Simulation summary

* InV6Se8 [P-1]: r²SCAN V–Se nearest-neighbor distance 2.50 Å, In–Se nearest-neighbor distance 3.30 Å
* C₁₃H₁₂ClNO₃S [P1̄]: r²SCAN+rVV10 H–N nearest-neighbor distance 1.02 Å, C–H nearest-neighbor distance 1.08 Å, C–O nearest-neighbor distance 1.35 Å, smallest carbon–carbon separation d_min 1.38 Å, O–S nearest-neighbor distance 1.44 Å, C–Cl nearest-neighbor distance 1.74 Å
* Y₄Rh₇Sn₆ [Im3̄m]: r²SCAN Rh–Sn nearest-neighbor distance 2.70 Å, Y–Rh nearest-neighbor distance 3.09 Å
* Hf₂Nb₄C₃S₃ [C2/c]: r²SCAN Nb–C nearest-neighbor distance 2.22 Å, Hf–C nearest-neighbor distance 2.24 Å, Hf–S nearest-neighbor distance 2.62 Å